pristine molybdenum (110) substrate, surface Mo atom (bonded to 10 Mo, and to Ge of the adsorbate; level with the adsorbate-free surface's top heavy atom) beside reacted GeCl4 (split into Ge (on Mo) and 4 × Cl (on Mo)), areal coverage of 0.89 per square nanometer by PBEsol ΔSCF on r2SCAN+rVV10 geometries (remark: its lab check passed, but had no case like this; other products may be lower) -> Mo 3d5/2 core-level binding energy (CLBE, Fermi-level reference, aligned to one measured peak) 227.62 eV, Mo 3d5/2 binding energy shift relative to the substrate peak -0.28 eV
bare Ta(110), Mo atom (in C5MoO5; bonded to 5 C, and to 2 Ta of the surface) of the adsorbed product of the step Mo(CO)6 → Mo(CO)5* + CO*, coverage 0.81 per nm² by PBEsol ΔSCF on r2SCAN+rVV10 geometries (remark: its lab check passed, but had no case like this; its calibration, in a metal, may not carry over; the product may have lower forms; less sure for a transition metal in a compound) -> Mo 3d5/2 core-level binding energy (CLBE, Fermi-level reference, aligned to one measured peak) 227.81 eV